DFT results

According to r2SCAN, the Rh-Pt compound Rh2Pt3 (No. 139) has a largest spin moment within a sphere of 0.74 μB.

According to r2SCAN, the Sc-Al compound Sc8Al (No. 139) has a largest spin moment within a sphere of 0.40 μB and a best other order less best altermagnet of -24 meV per magnetic atom.